At the DFT-PBEsol level, SrCaPBr in P4/mmm, no. 123 shows a softest optical mode frequency at q = 0 (negative if unstable) of 68.61 1/cm.
According to PET-OMAD-S (machine-learned potential), NbAlN in P4/nmm has a softest optical mode frequency at q = 0 (negative if unstable) of 84.75 1/cm.
At the rSCAN level, ordered Si0.5Ge0.5 in Pmma, no. 51 ((100) in-plane biaxial strain of -1%) shows a softest optical mode frequency at q = 0 (negative if unstable) of 106.7 1/cm.
According to PET-MAD-S 1.6 (machine-learned potential), NaSnP in P63mc, no. 186 has a softest optical mode frequency at q = 0 (negative if unstable) of 49.96 1/cm.
According to DFT-r2SCAN, hcp rhodium has a softest optical mode frequency at q = 0 (negative if unstable) of 150.6 1/cm.
According to DFT-PBEsol, L10 CoPt has a softest optical mode frequency at q = 0 (negative if unstable) of 162.3 1/cm.
At the PBE+D3(BJ) level, 1T-tantalum disulfide in P-3m1, no. 164 (at 2 GPa) shows a softest optical mode frequency at q = 0 (negative if unstable) of 235.6 1/cm.
According to PET-OMAD-S+D3(BJ) (machine-learned potential), vacancy-ordered double perovskite Cs2SnCl6 in Fm-3m (-1% biaxial strain in the (001) plane) has a softest optical mode frequency at q = 0 (negative if unstable) of 55.29 1/cm.